DFT results

At the hybrid DFT (HSE06) level, a Si dangling bond (backed by three C) near the interface of SiO2 on 4H-SiC(1-100) (0.4 Å into the 4H-SiC from interface 2) (remark: one site in one model; a nearby site is lower; a lower state of another sort isn't counted; this method failed its lab check) shows a Fermi level above the 4H-SiC VBM at which charge states +1 and 0 have equal formation energy of 2.41 eV and a Fermi level above the 4H-SiC VBM at which charge states 0 and -1 have equal formation energy of 2.87 eV.